HSE06 on r²SCAN geometries gives an O atom (bonded to 3 In and 1 Zn at 2.09 to 2.19 Å) in In-Ga-Zn oxide (amorphous, 3:2:1 metal atomic ratio) (sample 4, generated by quenching, no defect introduced) (remark: such values missed their lab check; a learned potential made the glass) a ¹⁷O QCC (C_Q) of -2.79 MHz.

HSE06 on r²SCAN geometries predicts that an O atom (bonded to 1 In and 2 Ga; 3.43 Å from the defect) at interstitial H (charge +1; as a hydroxyl; nearest metals Ga at 2.4 Å, Ga at 2.5 Å, In at 3.0 Å, Ga at 3.2 Å and Ga at 3.3 Å) in amorphous ternary oxide containing indium and gallium in a mole ratio of 1 to 2 (remark: such values missed their lab check; a learned potential made the glass; includes a lasting rearrangement of the glass) has a ¹⁷O QCC (C_Q) of 4.07 MHz.